First-principles data

| Formula | Symmetry | System | Functional | Calculated min. direct gap [eV] |
|---|---|---|---|---|
| C9H5N | P-1 | - | HSE06+D3 | 4.007 |
| BaSrY2O5 | P-1 | -1.5% (001) biaxial strain | HSE | 4.686 |
| Al6Si5 | R-3c | +2% uniaxial strain along [0001] | r²SCAN | 0.913 |
| Pb2SiO4 | Pmc21 | constrained to the Pb2GeO4 lattice | HSE | 2.812 |
| Mg2PbSnSe4 | P2/m | - | HSE | 0.993 |
| KInBiH | P3m1 | - | r2SCAN+D3(BJ) | 0.420 |
| C14H12N2O4 | P-1 | at 3 GPa | sX-LDA | 3.166 |
| BaAlCuS3 | Cmcm | - | r²SCAN | 1.100 |